{"formula": "C7H14ClNS2Sn", "sg": "P-1, no. 2", "xc": "r²SCAN+rVV10 shifted to the HSE06 gap", "refractive index extrapolated to infinite wavelength": 1.80, "electronic dielectric constant": 3.23, "n at 589 nm": 1.84, "optical birefringence (λ → ∞)": 0.176, "birefringence (λ = 589 nm)": 0.201, "Abbe number Vd": 27}
{"formula": "BaAs3", "sg": "P21/c, no. 14", "xc": "r²SCAN+rVV10 shifted to the HSE06 gap", "refractive index extrapolated to infinite wavelength": 3.26, "electronic dielectric constant": 10.6, "n at 589 nm": 4.36, "optical birefringence (λ → ∞)": 0.278, "birefringence (λ = 589 nm)": 0.453, "absorption threshold for vertical transitions at α = 1 μm⁻¹ [eV]": 1.81}
{"formula": "Rb3Mg2PaO6", "sg": "C2/m, no. 12", "xc": "r²SCAN shifted to the HSE06 gap", "refractive index extrapolated to infinite wavelength": 1.80, "electronic dielectric constant": 3.25, "n at 589 nm": 1.83, "optical birefringence (λ → ∞)": 0.034, "birefringence (λ = 589 nm)": 0.036, "Abbe number Vd": 48}
{"formula": "C16H12Ag2N8", "sg": "P-1, no. 2", "xc": "r²SCAN+rVV10 shifted to the HSE06 gap", "refractive index extrapolated to infinite wavelength": 1.81, "electronic dielectric constant": 3.27, "n at 589 nm": 1.86, "optical birefringence (λ → ∞)": 0.365, "birefringence (λ = 589 nm)": 0.408, "Abbe number Vd": 22}
{"formula": "Lu4O4Se3", "sg": "Amm2, no. 38", "xc": "r²SCAN shifted to the HSE06 gap", "refractive index extrapolated to infinite wavelength": 2.81, "electronic dielectric constant": 7.89, "n at 589 nm": 3.69, "optical birefringence (λ → ∞)": 1.360, "birefringence (λ = 589 nm)": 3.101, "absorption threshold for vertical transitions at α = 1 μm⁻¹ [eV]": 2.26}
{"formula": "K2AgSbS4", "sg": "Pnn2, no. 34", "xc": "r²SCAN+rVV10 shifted to the HSE06 gap", "refractive index extrapolated to infinite wavelength": 2.21, "electronic dielectric constant": 4.90, "n at 589 nm": 2.38, "optical birefringence (λ → ∞)": 0.094, "birefringence (λ = 589 nm)": 0.099, "absorption threshold for vertical transitions at α = 1 μm⁻¹ [eV]": 2.48}
{"formula": "C11H11NO4", "sg": "P-1, no. 2", "xc": "r²SCAN+rVV10 shifted to the HSE06 gap", "refractive index extrapolated to infinite wavelength": 1.87, "electronic dielectric constant": 3.52, "n at 589 nm": 1.97, "optical birefringence (λ → ∞)": 0.573, "birefringence (λ = 589 nm)": 0.692, "Abbe number Vd": 10}
{"formula": "KSm(SO4)2·H2O", "sg": "P21/c", "xc": "r²SCAN shifted to the HSE06 gap", "refractive index extrapolated to infinite wavelength": 1.60, "electronic dielectric constant": 2.56, "n at 589 nm": 1.61, "optical birefringence (λ → ∞)": 0.037, "birefringence (λ = 589 nm)": 0.039, "Abbe number Vd": 75, "measured": "refractive index 1.556 (single crystal, at 488 nm, least principal value, 298 K)"}